Q: What does PBEsol on HSE06 geometries give for a beryllium–vacancy defect pair (Be_{C}–v_{C}) in cubic diamond (carbon) (charge +1, spin 1/2, about Cs symmetry, nucleus: C with 4 C at 1.53 to 1.56 Å, 5.97 Å from the atom with the most spin, mean of 2 alike) (remark: may not be the lowest state of this charge)?
A: The isotropic ¹³C hyperfine coupling constant is 10.4 MHz, the anisotropic ¹³C HFC A_aniso (A∥ = A_iso + 2A_aniso) is 2.22 MHz and the ∫(ρ↑ − ρ↓) dV over the atom's Voronoi cell is 0.017 electrons.

Q: What does DD-PBE0 on HSE06 geometries give for a phosphorus–scandium defect pair (P_{Si}–Sc_{Si}) in 4H-silicon carbide (4H polytype, charge +1, spin 1/2, on the quasi-cubic site of Si and the quasi-cubic site of Si, about C1 symmetry, nucleus: C with 4 Si at 1.88 to 1.90 Å, 2.8 Å from the atom with the most spin)?
A: The isotropic ¹³C hyperfine coupling constant is 8.50 MHz, the anisotropic ¹³C HFC A_aniso (A∥ = A_iso + 2A_aniso) is 8.66 MHz and the ∫(ρ↑ − ρ↓) dV over the atom's Voronoi cell is 0.075 electrons.